Calculated properties

According to r²SCAN+rVV10, the band of the O-H stretch of OH bonded to Ga and In (one mode per cell) at the reacting site before the step O-H* + Si2Cl6 → O-Si(SiCl3)Cl2* + HCl (SiCl3 = trichlorosilyl) on amorphous InGaZnO4 with 6.9 OH/nm² (cell covering 1.2 square nanometres) (remark: not checked against measurements; one small patch, and a learned potential made the glass) has an infrared intensity (per cell, field normal to the surface) of 13 km/mol.
At the HSE06 on r²SCAN geometries level, the 81 O atoms in a-In-Zn-O (cation ratio In:Zn = 1:3) (pristine structure from quench run 7) (remark: such values missed their lab check; a learned potential made the glass) shows a mean size of the quadrupole coupling C_Q of ¹⁷O (over all) of 2.68 MHz, a mean size of the quadrupole coupling C_Q of ¹⁷O (over the 7 bonded to 3 metals) of 4.02 MHz and a mean size of the quadrupole coupling C_Q of ¹⁷O (over the 72 bonded to 4 metals) of 2.58 MHz.
According to DFT (r2SCAN), the recoil ejection of AlF from the surface of initially bare α-Al2O3(0001), then modified (O replaced by 2 F: 5.1 per nm²) (kick along the outward normal to the group AlF as a whole, which has 2 Al-O and 2 Al-F bonds to the surface and whose Al lies 1.15 Å below the highest atom, 1.37 nm² cell at 0 K) (remark: on a coarse k-mesh that may miss the band edges) has a calculated band gap of the slab (before the kick) of 5.56 eV.
At the harmonic transition-state theory on r²SCAN+rVV10//rev-vdW-DF2 level, the reaction HCOOH* → CHOH* + O* on Ru(0001) precovered with 5.9 Cl per nm² (1.02 nm² cell) (remark: the same calculation in rev-vdW-DF2 missed its lab check on clean surfaces' barriers; an adsorbed state may be short-lived) shows a log10 of the backward rate constant in s⁻¹ (300 °C, per site at unit coverages) of 4.8.
According to LAK with a full core hole on r²SCAN geometries, an O atom (neighbours Ga at 1.80 Å (which has 4 O), In at 2.09 Å (5 O), In at 2.15 Å (5 O); 3.24 Å from the defect) at an O vacancy (charge +2; the missing O was bonded to 2 Ga and 1 Zn; nearest metals Ga at 1.7 Å, Ga at 2.3 Å, Zn at 2.5 Å, Ga at 3.4 Å and Zn at 3.7 Å) in a-In–Ga–Zn–O with cation ratio In:Ga:Zn = 2:3:1 (broadened by 1 eV, energy scale aligned to the experimental peak of ZnO) (remark: not checked against measurements; a learned potential made the glass; includes a lasting rearrangement of the glass) has a peak cross-section of the O K-edge absorption (1st of 4 peaks) of 0.94 Mb, a peak cross-section of the O K-edge absorption (2nd of 4 peaks) of 0.74 Mb, a peak cross-section of the O K-edge absorption (3rd of 4 peaks) of 0.62 Mb and a peak cross-section of the O K-edge absorption (4th of 4 peaks) of 0.42 Mb.
At the HSE06-D3(BJ)//r²SCAN+rVV10 level, the reaction O-W(NtBu)2(NMe2)* + NH2 → O-W(NtBu)2(NMeCH2)* + NH3 (hydrogen abstraction by a radical; following O-H* + W(NtBu)2(NMe2)2 → O-W(NtBu)2(NMe2)* + HNMe2; the grafted W is bonded to one O of the surface) on α-cristobalite SiO2(101) at a hydroxyl coverage of 4.9 nm⁻² (one OH per silanol Si) (calculated in a cell of 1.63 square nanometers) (remark: not checked against measurements; depends by tenths of an eV on whether the radical is hydrogen-bonded; depends on whether the radical takes a hydrogen bond) shows an activation barrier (from the adsorbed state) of 0.20 eV, a transition-state energy (relative to the separated reactants) of 0.03 eV, a reverse barrier (from the adsorbed products) of 1.00 eV and an overall barrier (largest rise from any state to a later one, desorption included) of 0.20 eV.
According to DFT (r2SCAN), an O atom (bonded to 3 In and 1 Ga; 3.14 Å from the defect) at two interstitial H from a split H2 (charge 0; as one H on metal and a hydroxyl; the metals nearest to either H are In at 1.8 Å, Ga at 2.6 Å, In at 2.7 Å, In at 2.7 Å and In at 2.8 Å) in a-In-Ga-O (cation ratio In:Ga = 2:1) (remark: such values missed their lab check; a learned potential made the glass) has a quadrupole coupling C_Q of ¹⁷O of -2.06 MHz and a field-gradient asymmetry η of 0.81.
According to HSE06 on r²SCAN+rVV10 geometries, a free-standing (011) film of 8 cation layers cut from polar orthorhombic (Pca21) ZrO2 (polar axis c, with 3 × (O replaced by NH) on each face per 38 Å² cell) (remark: not checked against measurements; includes the effect of the field from its faces' net charge; the bare film is only metastable) has an energy change from the bare film (per O replaced by NH, taking up NH3 and giving off H2O, negative if favorable) of 0.940 eV.